DFT results

Compound	Space group	System	experiment	Functional	Bulk modulus B_0 [GPa]
tetragonal TiGaAl intermetallic	I41md	-	-	PET-OMAD-S (machine-learned potential)	101
hexagonal indium monosulfide (InS)	P63/mmc	at the lattice parameters of InSe	-	PET-OMat-S+D3(BJ) (machine-learned potential)	12
Ge3SiC2	P3m1	-	-	GFN1-xTB (tight binding)	39
monoclinic Al2 As1 Ga2 Sb3	Pm	-	-	MACE-MPA-0 (machine-learned potential)	53
monoclinic Ge1 Pd1 Pt1 Si1	Pm	-	-	PET-OMat-S (machine-learned potential)	140
CuZn3O4	Cm	-	-	SevenNet-l3i5 (machine-learned potential)	121
tetragonal Ba4 Na1 O1 Sb3	I4/mcm	-	-	MACE-MPA-0+D3(BJ) (machine-learned potential)	30
MgZnS2	P4/mmm	-	-	GGA-PBE	79
B2 cobalt aluminide	-	-	bulk modulus 162 GPa (CsCl type)	CHGNet 0.3.0 (machine-learned potential)	170
monoclinic Fe7Co6Ni intermetallic	P2/m	-	-	PET-OMat-S (machine-learned potential)	172
Co2Ni2SiGe3	Pm	-	-	SevenNet-l3i5 (machine-learned potential)	161
rock-salt titanium nitride	Fm-3m	-	bulk modulus 288 GPa (rock salt (B1))	LDA	326
trigonal Ni2AgInSb (nickel silver indium antimonide)	P3m1	-	-	MACE-MPA-0 (machine-learned potential)	91
hexagonal tin (Sn)	P63/mmc	-	Sn (I41/amd): bulk modulus 58.2 GPa (cast)	r²SCAN	44
rhombohedral B2 O7 Sc2 Sr1	R32	-	-	MACE-MPA-0 (machine-learned potential)	70
Pb2SnTiO6	Fm-3m	-	-	SevenNet-l3i5 (machine-learned potential)	161